First-principles data

At the HISS level, GaBiO$_{4}$ (gallium bismuth oxide) (Cmmm) ([100], [001] shear strain component = +2.25%) shows a calculated minimum direct band gap of 2.406 eV, an elastic strain energy of 1.368 meV per atom and a σ$_{shear}$ of 1.719 GPa.
At the vdW-DF2 level, In$_{2}$GaP$_{3}$ (indium gallium phosphide) (I$\bar{4}$m2) (-1.5% isotropic strain within the (001) plane) (remark: doubtful: the gap is so narrow that the bands may be crossed or inverted) shows a calculated minimum direct band gap of 0.026 eV.